Computed values

Formula  Space group  System  Theory  Average DOS within approximately ±0.2 eV of the Fermi level [states/eV per atom]
Li6CSe  P-6m2  at 12 GPa  GGA-PBE  0.102
Ga4C  P-43m  -  LDA  0.334